TaCrB₄ (P6/mmm) was studied in DFT (PBEsol), where its electronic DOS in a window of about ±0.4 eV centered on the Fermi energy equals 0.451 states/eV per atom, its spin polarization near the Fermi level equals 33.29 % and its maximum spin magnetic moment on a single atom equals 1.599 μ_B.

SnGe₄Si₉ (R3m) was studied in DFT (PBEsol), where its electronic DOS in a window of about ±0.4 eV centered on the Fermi energy equals 0.101 states/eV per atom.

Hf5ZrAl2C2 (Amm2) was studied in hybrid DFT (HSE06), where its electronic DOS in a window of about ±0.4 eV centered on the Fermi energy equals 0.419 states/eV per atom.

Within HSEsol, a neutral Ti vacancy (8-fold site) in Ti2Ni2Cu2InAl (P-4m2) (32-atom cell) is found to have an electronic DOS in a window of about ±0.4 eV centered on the Fermi energy of 0.406 states/eV per atom.

Within DFT (PBEsol), Ti2GeWC4 (Cm) is found to have an electronic DOS in a window of about ±0.4 eV centered on the Fermi energy of 0.324 states/eV per atom.

Zr₃Ge (I4̄) was studied in AM05, where its electronic DOS in a window of about ±0.4 eV centered on the Fermi energy equals 0.995 states/eV per atom.

Within DFT (PBEsol), a neutral H interstitial defect in Nb₁₀Ge₇ (P3̄1m) (periodic cell with 34 atoms) is found to have an electronic DOS in a window of about ±0.4 eV centered on the Fermi energy of 0.507 states/eV per atom.

Within DFT (PBEsol), V2PdAuNi8 (P-4m2) (remark: doubtful: the average over energy may be far from the value at the Fermi level itself, and can even change the other way) is found to have an electronic DOS in a window of about ±0.4 eV centered on the Fermi energy of 1.036 states/eV per atom.

Within r²SCAN+rVV10, a Cl dopant on a Se site (site 4 of 4) in Ta₂CrSe₄Te₂ (P3m1) (x_Cl = 25%) (remark: not the ground state; doubtful) is found to have an electronic DOS in a window of about ±0.4 eV centered on the Fermi energy of 0.397 states/eV per atom.

TaWSSe3 (P3m1) was studied in optB88-vdW, where its electronic DOS in a window of about ±0.4 eV centered on the Fermi energy equals 0.363 states/eV per atom.

Mg2HfCu9 (R-3m) was studied in WC, where its electronic DOS in a window of about ±0.4 eV centered on the Fermi energy equals 0.481 states/eV per atom.

Within hybrid DFT (HSE06), Ag4Zn2Al (Cmmm) (remark: doubtful) is found to have an electronic DOS in a window of about ±0.4 eV centered on the Fermi energy of 0.231 states/eV per atom.

Pb substituting for Ti (site 4 of 4) in HfTi4NbN6 (Pm) (1 in 8) was studied in DFT (PBEsol), where its electronic DOS in a window of about ±0.4 eV centered on the Fermi energy equals 0.369 states/eV per atom.

Within TASK, an Au dopant on a Co site in CoCu₆Al (R3̄m) (1 out of 4) is found to have an electronic DOS in a window of about ±0.4 eV centered on the Fermi energy of 0.330 states/eV per atom, a spin polarization near the Fermi level of -19.06 %, a total magnetization of the cell of 6.043 μ_B and a maximum spin magnetic moment on a single atom of 2.023 μ_B.

Pt₂Si (P31m) was studied in PBEsol+SOC, where its electronic DOS in a window of about ±0.4 eV centered on the Fermi energy equals 0.207 states/eV per atom.

A Sc dopant on a W site in WP₂ (C2/m) (x_Sc = 8.33%) was studied in MN15-L (remark: doubtful: the average over energy may be far from the value at the Fermi level itself, and can even change the other way), where its electronic DOS in a window of about ±0.4 eV centered on the Fermi energy equals 0.294 states/eV per atom.